Simulation summary

Task: estimate the PBEsol ΔSCF on r²SCAN+rVV10 geometries result for a surface Mo atom (bonded to 14 Mo, and to N of the adsorbate; 3.3 Å below the adsorbate-free surface's top heavy atom) beside reacted NF3 (split into N (on Mo) and 3 × F (on Mo)) on Mo(110)-(2×1) with 0.5 ML of O in threefold hollow sites (surface coverage 0.89 nm⁻²) (remark: its lab check passed, but had no case like this; other products may be lower).
Answer: EB(Mo 3d5/2) (EF = 0, calibrated to one experimental line) 228.01 eV and EB(Mo 3d5/2) − EB(substrate Mo 3d5/2) 0.12 eV